According to HSE, C on O's site next to a vacancy of O in alpha-Al2O3 (R-3c) (net spin 0 μB at charge +2 and 1 μB at charge +1, in a metastable form at charge +1) (remark: it has rearranged away from the named sites; a lower electronic state was found; the carrier changes its orbital on the way; such barriers missed their lab check, and real ones can be far lower) has a Marcus activation energy for electron capture by the defect in charge state +2 of 0.49 eV and a Marcus barrier for hole capture in charge state +1 of 0.04 eV.

According to GGA-PBEsol, randomly distributed Nb_Ir substitutional defects in Ir (iridium) (Fm-3m, cubic) (12.0 per 100 lattice sites) has a shortest Nb–Nb distance of 2.73 Å, a minimum Nb–Ir nearest-neighbor distance of 2.62 Å and a shortest Ir–Ir distance of 2.65 Å.

According to rev-vdW-DF2, the band of the Si-H stretch of SiH bonded to three Si (the higher in wavenumber of 2 such; one mode per cell) at the reacting site after the step Si-H* + Hf(NEt2)4 → Si-Hf(NEt2)3* + HNEt2 on H–Si(100)(2×1) with one Si–H bond per dimer atom (1.2 nm² cell) (remark: the product may have lower forms) has a ν̃_harm of 2111 cm⁻¹.

At the HSE level, a complex of a La dopant on a Hf site and interstitial H in zircon-type hafnium silicate (charge +2, spin 1, about C1 symmetry, nucleus: Si with 4 O at 1.60 to 1.65 Å, 1.65 Å from the atom with the most spin) (remark: the defect's images may have set the spin's place; the isotropic part lacks core polarization) shows a smallest-magnitude principal value of the ²⁹Si hyperfine tensor of 11.4 MHz, a ²⁹Si A-tensor principal component of second-largest magnitude of 12.6 MHz and a ²⁹Si A-tensor eigenvalue of greatest magnitude of 13.0 MHz.